## Ta2Pd3Au4 (space group C2/m)
PET-MAD-S 1.6 (machine-learned potential) results
volume: 16.3 Å³ per atom

## TaV2MoO6 (space group R3), +1.6% biaxial strain in the (0001) plane
r²SCAN results
volume: 10.8 Å³ per atom

## Ga6P2AsSb3 (space group P3m1), (0001) biaxial strain, ε = -1%
HSE results
volume: 24.5 Å³ per atom

## MnFe4PdNi2 (space group Pmmm)
MACE-MPA-0 (machine-learned potential) results
volume: 12.2 Å³ per atom